First-principles data

## α-Si<sub>3</sub>N<sub>4</sub> (P31c), point defect Cr<sub>i</sub>
HSE06 results
shortest Cr–N separation, defect charge +2: 2.13 Å
shortest Cr–N separation, defect charge -3: 2.25 Å